Computed values

ordered W0.5Mo0.5Se2, 2D sheet, uniaxial strain of +1.5% in the sheet plane, transverse to the shortest primitive vector | GFN1-xTB (tight binding) | energy difference ΔE with respect to the unstrained lattice: 1.920 meV/atom | uniaxial stress (tension positive): 1.264 N/m
BN (space group F-43m), -1% biaxial strain in the (001) plane | PBE+D4 | energy difference ΔE with respect to the unstrained lattice: 3.524 meV/atom | avg. in-plane stress (+ = tension): -9.316 GPa
ordered Hf0.25Zr0.75O2 (space group P-42m, #111), (001)-plane biaxial strain: +1% | LDA | energy difference ΔE with respect to the unstrained lattice: 1.537 meV/atom | avg. in-plane stress (+ = tension): 2.585 GPa
ScIn2GaO6 (space group R3, #146), (0001)-plane biaxial strain: +0.75% | MACE-MPA-0 (machine-learned potential) | energy difference ΔE with respect to the unstrained lattice: 1.309 meV/atom | avg. in-plane stress (+ = tension): 2.352 GPa
Pb2TiRuO6 (space group Pmm2), +0.8% biaxial strain in the (001) plane | MACE-MPA-0 (machine-learned potential) | energy difference ΔE with respect to the unstrained lattice: 0.936 meV/atom | avg. in-plane stress (+ = tension): 1.444 GPa
anatase titanium dioxide (space group I41/amd, #141), (001)-plane biaxial strain: +1% | r²SCAN+D3(BJ) | energy difference ΔE with respect to the unstrained lattice: 2.175 meV/atom | avg. in-plane stress (+ = tension): 3.113 GPa
BST50 (BaSrTi2O6) (space group Fm-3m, #225), (001)-plane biaxial strain: -1.5% | PET-OMAD-S (machine-learned potential) | energy difference ΔE with respect to the unstrained lattice: 6.198 meV/atom | avg. in-plane stress (+ = tension): -5.604 GPa
CaCu5-type YCu5 (space group P6/mmm), -1.5% biaxial strain in the (0001) plane, other dimensions held | PET-OMat-S (machine-learned potential) | energy difference ΔE with respect to the unstrained lattice: 5.261 meV/atom | avg. in-plane stress (+ = tension): -3.931 GPa
Hf3ZrC2N2 (space group I4/mmm, #139), (001)-plane biaxial strain: -0.75% | SevenNet-0 (machine-learned potential) | energy difference ΔE with respect to the unstrained lattice: 2.379 meV/atom | avg. in-plane stress (+ = tension): -4.220 GPa
W2MoS5Se, 2D sheet, uniaxial strain εxx = -0.5%, x ∥ shortest lattice vector | PBEsol | energy difference ΔE with respect to the unstrained lattice: 0.342 meV/atom | uniaxial stress (tension positive): -0.704 N/m
monoclinic zirconia, (001)-plane biaxial strain: +1% | PBEsol | energy difference ΔE with respect to the unstrained lattice: 2.767 meV/atom | avg. in-plane stress (+ = tension): 3.863 GPa
Ca2TiGeN4 (space group I-4, #82), -3% strain along [100], no Poisson relaxation | PBEsol | energy difference ΔE with respect to the unstrained lattice: 10.54 meV/atom | tension-positive uniaxial stress: -8.234 GPa